First-principles data

Within HSE06 with independent particles, CaLuThB3N6 in P-1 (wavelength: 589) is found to have an absorption coefficient α at λ = 589 nm from the HSE06 band structure of 0 per μm, an ion-clamped IPA dielectric constant computed on HSE06 bands of 5.13 and a Vd (HSE06 bands) of 23.2.